gaseous YCl3(NMe3), name: trichloro(trimethylamine)yttrium; ωB97M-V//ωB97X-D3(BJ); Cl 3p component of the MO emptied upon vertical ionization 99 %; rms radius of the hole orbital for vertical ionization 2.7 angstrom